First-principles data

| Compound | Symmetry | Functional | Net moment [μB per atom] |
|---|---|---|---|
| Cs<sub>2</sub>Mn<sub>3</sub>S<sub>4</sub> | Ibam, No. 72 | r²SCAN | 0.00 |
| Nb<sub>2</sub>Pd<sub>3</sub> | I4/mmm, No. 139 | r²SCAN | 0.00 |